Calculated properties

| crystal | system | method | remark | result |
|---|---|---|---|---|
| C impurity on a mixed (Ge,Si) site at the interface between PtSi(110) and Si0.5Ge0.5(111) | areal density 1.25 × 10¹⁴ cm⁻² | HSE06 | another sort of site lies lower; an idealized interface; the same calculation in r2SCAN failed its lab check | energy difference ΔE (Ge site in the bulk-like region of Si0.5Ge0.5 minus main interfacial site) 1.38 eV; relative energy (substituting for Ge in atomic layer 3 of Si0.5Ge0.5, vs. main interface site) 0.93 eV; relative energy when substituting for Si in the first PtSi atomic layer (main interface site = 0) 0.00 eV; energy difference ΔE (Si site in the bulk-like region of PtSi minus main interfacial site) 4.15 eV |
| YSe/GaN(000-1) Schottky contact | - | r2SCAN | - | interfacial energy 0.57 J/m2 |
| film of Zr5Ge3(10-10) (P63/mcm) on MgGeP2(001) (I-42d) | - | r²SCAN+rVV10 with HSE06 band edges | this method failed a lab check: a barrier's change between two metals on one substrate | n-type barrier height 0.80 eV; p-type barrier height 1.29 eV |
| C(0001) (P63/mmc) on BaNiF6(11-20) (R-3m) | - | r²SCAN+rVV10 | - | minimum interfacial distance 2.68 Å; interface dipole Δ -3.08 eV |
| film of TiO(20-1) (C2/m) on ZnTe(110) (F-43m) | - | r²SCAN+rVV10 with HSE06 band edges | this method failed a lab check: a barrier's change between two metals on one substrate | n-type barrier height 0.58 eV; p-type barrier height 1.45 eV |
| Ga0.8B0.2O0.91N0.39–GaN interface | - | r²SCAN with hybrid band edges | a learned potential made the glass | ΔEv (barrier for holes) -0.153 eV |
| Pd(111) on top of Ga2O3(010) (β-gallia type) | - | r²SCAN+rVV10 | this method failed a lab check: a work of adhesion's change between two substrates | interface separation energy 1.85 J/m2; work of adhesion (capped at twice the metal surface energy) 1.85 J/m2; contact angle (CA) 91 deg |
| Zr(10-10) (P63/mmc) on W2C(010) (Pbcn) | - | r²SCAN+rVV10 | - | work of separation per unit area 5.40 J/m2; minimum interfacial distance 2.12 Å; ΔΦ (film relative to the substrate) -0.97 eV |